We ran r2SCAN on a (11-20) slab of rhombohedral BaSrPtSi (R3m, #160) (film 4.3 angstroms in thickness) and found that its work function Φ is 2.6 eV. We ran SCAN0 on tetragonal KAgSe (P4/nmm, #129) and found that its theoretical energy gap is 2.3 eV. We ran r2SCAN on a (11-20) slab of rhombohedral Y4C2Te (R-3m, #166) (film 9.2 angstroms in thickness) and found that its γ_surf is 1.1 J m-2. When a (11-20) slab of trigonal TiNb2Ru3 (P-3m1, #164) (film 8.8 angstroms in thickness) is calculated with r2SCAN, the γ_surf is 2.1 J m-2. When Bi substituting for Ta (next to 4 S and 2 Se) in Ta3MoS6Se2 (Imm2) (1 in 6) is calculated with OFR2 (remark: doubtful: it includes the strain energy of another functional's geometry), the substitution energy E_sub is 5.0 eV. When Bi substituting for Sn (5-fold site) in PbSnSSe (Cm) (1 in 6) is calculated with LDA, the theoretical maximum bandgap in the neighbourhood of the Fermi energy is 0.549 eV and the theoretical energy of the lowest unoccupied state relative to the highest occupied state is 0.000 eV. When a (010) slab of monoclinic Sn6AsTe3S2 (C2/m, #12) (film 19.1 angstroms in thickness) is calculated with r2SCAN, the average DOS within approximately ±0.2 eV of the Fermi level is 0.297 states/eV per atom. We ran HSE06 on a vanadium substitutional on Ti in tetragonal ScHf2Zr4Ti (P4/mmm, #123) (substitution level 1/4) (remark: doubtful: it includes the strain energy of another functional's geometry) and found that its substitution energy E_sub is -0.1 eV.